DFT results

c-Si, hydrogen–vacancy complex (H_i–V_Si), charge 0, spin 1/2, about Cs symmetry, nucleus: Si with 4 Si at 2.36 Å, 5.9 Å from the atom with the most spin, mean of 2 alike / PBEsol on HSE06 geometries (remark: the isotropic part lacks core polarization) / isotropic ²⁹Si hyperfine coupling a: -14.0 MHz / axial ²⁹Si hyperfine coupling b (A∥ = a + 2b): -2.01 MHz
polar orthorhombic (Pca21) ZrO2 with Se on 6.25% of the anion sites, Zr32O60Se4 supercell, cell shape and volume relaxed to zero stress / DFT-LDA / mean static permittivity (at fixed strain): 27.4 / static permittivity along the long axis a (at fixed strain): 24.0 / static permittivity along b (at fixed strain): 26.8 / static permittivity along the polar axis c (at fixed strain): 31.4
gaseous La(NH2)2, name: diamidolanthanum / r²SCAN-D4//ωB97X-D3(BJ) (remark: not checked against measurements) / vertical ionization energy: 4.93 eV / adiabatic ionization energy: 4.80 eV / vertical electron affinity: 0.46 eV / adiabatic electron affinity: 0.46 eV / anion vertical detachment energy: 0.49 eV
amorphous SiO2 surface with OH at an areal density of 4.1 nm⁻², C atom (in C7H6O; bonded to 3 C) of reacted benzaldehyde (inserted into a surface Si-O bond), surface coverage 0.69 nm⁻² / r²SCAN ΔSCF on r²SCAN+rVV10 geometries (remark: its lab check passed, but had no case like this; one small patch, and a learned potential made the glass; the surface is metastable, as it has a lower form; other products may be lower) / core-level C 1s binding energy (from the vacuum level of the adsorbate-free surface, calibrated to one measured line): 290.26 eV
rhombohedral LiNbO3 (R3c, #161), zinc interstitial / HSE06 hybrid DFT (remark: a lower state may be missing; the guest may have taken a host atom's site; a further charge may be stable; this method missed its lab check) / highest stable charge: 2 e
In-Ga-O in the amorphous phase (In:Ga at. ratio 1:5), Ga atom (bonded to 5 O; 2.61 Å from the defect) at an O vacancy holding two H (charge +2; as one H on metal and a hydroxyl; the missing O was bonded to 3 Ga; nearest metals Ga at 2.0 Å, Ga at 2.2 Å, Ga at 2.6 Å, Ga at 3.2 Å and Ga at 3.4 Å) / HSE06 on r²SCAN geometries (remark: such values missed their lab check; a learned potential made the glass) / quadrupole coupling C_Q of ⁷¹Ga: 21.5 MHz
[In(CN)(H2O)6]²⁺ dissolved in water, pentagonal bipyramidal, singlet, ligand bound by 1 C; ligand, in any protonation state: cyanide / ωB97M-V/SMD//B3LYP-D4 with no outer waters / intrinsic atomic orbital charge on In: 1.54 e / intrinsic atomic orbital charge on the CN ligand: -0.51 e / mean intrinsic atomic orbital charge per water ligand: 0.16 e / intrinsic atomic orbital charge on the most positive H: 0.446 e
bare W(110) surface, reaction [C4H10O3P]H* + MoOCl4 → [C4H10O3P]MoOCl3* + HCl at a full inhibitor layer of butylphosphonic acid (bound by BuPO3H2 → PC4H10O3* + ½ H2; 5.4 per nm²), 1.48 nm² supercell / r²SCAN+rVV10 (remark: not checked against measurements; from a constrained structure, not a true saddle; its electronic state is in doubt) / transition-state energy (relative to the separated reactants): 0.87 eV
the first transition state in the aqueous cleavage of the Si-N bond of Si(NH2)2F-NHSiH3 (a cluster model of silicon nitride) by HF, 6 further explicit waters, etchant at 1 mol/L, associative path; at this point: Si-F forms / ωB97M-V/SMD//B3LYP-D4 / Si-N Wiberg bond order (bond to the leaving group): 0.82 / intrinsic atomic orbital charge on the central Si: 1.89 e / intrinsic atomic orbital charge on the leaving N: -1.19 e / Si-F Wiberg bond order (forming bond): 0.06
Si(OH)2F-SiH3 + CH3CO3H reaction (aqueous Si-Si oxidation, cluster model of Si), stepwise oxidative pathway, 1 M etchant, 3 added explicit waters / r²SCAN-D4/SMD//B3LYP-D4 (remark: this method missed its lab check; the change with temperature is unreliable) / log10 of the Eyring rate per bond in s⁻¹ (80 °C, 1 mol/L of etchant): 5.8
amorphous In-Zn oxide (In:Zn = 1:5), Zn atom (bonded to 5 O at 2.06 to 2.09 Å), defect-free, quenched sample 1 / r2SCAN meta-GGA (remark: such values missed their lab check; a learned potential made the glass) / quadrupole coupling C_Q of ⁶⁷Zn: 14.7 MHz / field-gradient asymmetry η: 0.46
hcp Ru(0001) with one adsorbed C atom per cell, 101 Å² surface cell / r²SCAN + Boltzmann transport (remark: this method missed its lab check) / diffuseness 1 - p of electron scattering (share of drift momentum lost, 0 if specular): 0.412 / added resistivity times thickness per surface of a thick film: 2.95 μΩ cm nm / diffuse-scattering cross-section per defect: 38.2 Å² / rise in resistivity times thickness over the clean surface's, scaled to one defect per nm²: 2.73 μΩ cm nm
the reaction CH3CHCH* → CH3CHC* + H* on Al/Co-terminated CoAl(110) / RPBE//rev-vdW-DF2 / activation barrier from the adsorbed reactant: 0.31 eV
Pd2Si (P-62m), (0001) surface, outer planes as cut: Pd3Si/Pd3Si2/Pd3Si/Pd3Si2 at depths of 0.0/1.7/3.5/5.2 Å / r²SCAN+rVV10//rev-vdW-DF2 (remark: not checked against measurements) / work function: 4.68 eV; vs experimental value: Pd2Si (P-62m): work function 5.1 eV (approximate mid-value of reported values)
amorphous In-Ga-Zn-O (In:Ga:Zn = 3:1:2), O atom (neighbours In at 2.08 Å (which has 6 O), In at 2.14 Å (5 O), In at 2.15 Å (5 O), In at 2.63 Å (5 O); 2.65 Å from the defect) at an O vacancy (charge 0; the missing O was bonded to 3 In; nearest metals In at 1.8 Å, In at 1.8 Å, In at 2.1 Å, Ga at 3.6 Å and Zn at 3.7 Å) / LAK ΔSCF on r²SCAN geometries (remark: not checked against measurements; a learned potential made the glass) / core-level O 1s binding-energy shift (relative to its element's mean in the defect-free film): -0.03 eV
CH2CHCCH* → CHCHCCH* + H* on Co/Si-terminated CoSi2(110) / harmonic transition-state theory on optB88-vdW//rev-vdW-DF2 (remark: the same calculation in rev-vdW-DF2 missed its lab check on barriers) / log10 of the forward rate constant in s⁻¹ (200 °C): 5.5 / log10 of the forward rate constant in s⁻¹ (300 °C): 6.8 / log10 of the forward rate constant in s⁻¹ (400 °C): 7.7 / log10 of the backward rate constant in s⁻¹ (300 °C, per site at unit coverages): 5.9 / log10 of the reaction probability per collision from the gas (300 °C): 0.0
aqueous half-reaction [RuO4] + H2O + H⁺ + e⁻ ⇌ [RuO3(OH)(H2O)] / ωB97M-V/SMD//B3LYP-D4 with no outer waters (remark: this method missed its lab check; the method's mean absolute error on like measurements is 0.49 V) / standard reduction potential vs SHE: 1.16 V
gaseous IO2⁻, singlet, anion of: iodine dioxide / ωB97X-D3(BJ) / Hirshfeld charge on the I atom: 0.16 e / Hirshfeld charge on each O atom: -0.58 e
interstitial Li in amorphous Si2N2O, 0 charge state, average over supercells / PBEsol on r²SCAN geometries (remark: not checked against measurements; a learned potential made the glass; charge or spin leaves the guest in some cells; an electronic state is unsure; the guest binds to a flaw of the glass in some cells) / barrier to migrate 10 Å from its lowest site: 1.32 eV
gas-phase EI fragmentation TaClBr2 + e⁻ → [TaBr2]⁺ + Cl + 2e⁻ / ωB97M-V//ωB97X-D3(BJ) (remark: not checked against measurements; a ground state's spin is unsure) / thermochemical threshold energy at 0 K: 12.39 eV
amorphous In-Ga-Zn-O (In:Ga:Zn = 2:1:2), O atom (bonded to 3 In; 2.96 Å from the defect) at an O vacancy holding two H (charge 0; as two H on metals; the missing O was bonded to 3 In and 1 Ga; nearest metals Ga at 1.9 Å, In at 2.3 Å, In at 2.6 Å, In at 2.6 Å and Ga at 3.3 Å) / LAK on r²SCAN geometries (remark: such values missed their lab check; a learned potential made the glass) / quadrupole coupling C_Q of ¹⁷O: 4.79 MHz
the gas-phase oxidative addition IrCl(CO)2 + H2 → IrH2Cl(CO)2 / CCSD(T)//ωB97X-D3(BJ) (remark: the same calculation in ωB97M-V missed its lab check on activation energies; its basis overbinds saddles with such heavy atoms, so the barrier is probably too low) / transition-state enthalpy at 298 K (relative to the separated reactants, singlet path, step 2 of 2): -23.8 kJ/mol
reaction CuCl* → Cu* + Cl* on Al-terminated θ-CuAl2(001) precovered with 2.7 Al per nm², surface cell area 1.46 nm² / r²SCAN+rVV10//rev-vdW-DF2 (remark: this method puts whole depositions too far uphill; the surface itself rearranges; an adsorbed state may be short-lived) / reaction energy (each species adsorbed separately): -0.40 eV
Ga-Zn-O in the amorphous phase (Ga:Zn at. ratio 1:5), Ga atom (bonded to 4 O at 1.80 to 1.87 Å) (the higher in coupling of 2 such), pristine, quenched model 1 / HSE06 on r²SCAN geometries (remark: such values missed their lab check; a learned potential made the glass) / quadrupole coupling C_Q of ⁷¹Ga: 16.3 MHz
dissociative (e,2e) reaction of gas-phase VO(NH2) leading to neutral V(NH2) and the O⁺ ion / B2GP-PLYP-D3(BJ)//ωB97X-D3(BJ) (remark: not checked against measurements) / thermochemical threshold energy at 0 K: 20.14 eV
[AlF4(H2O)2]⁻(aq), geometry: octahedral, multiplicity: 1 / ωB97M-V/SMD//B3LYP-D4 with no outer waters / lowest Wiberg bond order from Al to F: 0.45 / highest Wiberg bond order from Al to F: 0.47 / Wiberg bond order from Al to water: 0.26
alpha-Al2O3, hydrogen–silicon complex (H_i–Si_Al), lowest formation energy configuration for each q / DD-r²SCAN (remark: not checked against measurements) / transition level above valence band (0/-1): 7.65 eV / pressure coefficient of the transition level's height above the valence band (0/-1): 24 meV/GPa / pressure coefficient of the transition level's depth below the conduction band (0/-1): 26 meV/GPa
indium gallium zinc oxide (InGaZnO4) (P2/m, #10), rhodium on the gallium site, Ga and Zn ordered in rows, charge +1, spin 1/2, about Cs symmetry, nucleus: In with 6 O at 2.16 to 2.23 Å, 4.98 Å from the atom with the most spin, mean of 2 alike / r²SCAN on HSE06 geometries (remark: the isotropic part lacks core polarization) / isotropic ¹¹⁵In hyperfine coupling a: 2.68 MHz / axial ¹¹⁵In hyperfine coupling b (A∥ = a + 2b): 0.20 MHz
F at the Σ13 (431)[-111] symmetric tilt grain boundary in bcc Mo, 0.99 solute atoms per nm² / RPBE (remark: the same calculation in r2SCAN missed its lab check) / segregation energy from its most stable site in bulk Mo (negative if bound) (most stable site): -2.11 eV
gaseous As(SiH3)2, name: bis(silyl)arsenic / ωB97M-V without VV10//ωB97X-D3(BJ) / dipole moment: 0.15 D
gas-phase reaction CH3CH2OH → C2H4 + H2O / PBE0-D3(BJ) (remark: the same calculation in ωB97M-V missed its lab check on main-group barriers) / activation enthalpy at 298 K (one step): 265.5 kJ/mol / activation entropy at 298 K and 1 bar (one step): 3 J/(mol K)
H2O on the clean wurtzite ZnO(10-10) surface, adsorbed as the whole molecule, 0.75 per square nanometre / r²SCAN+rVV10 / net Bader charge on the adsorbate: 0.02 e / vacuum level shift on adsorption: -0.33 eV